{"formula": "Pt5Cd", "sg": "P4/mmm", "xc": "MS2", "remark": "doubtful: it includes the strain energy of another functional's geometry", "formation energy [eV/atom]": -0.08}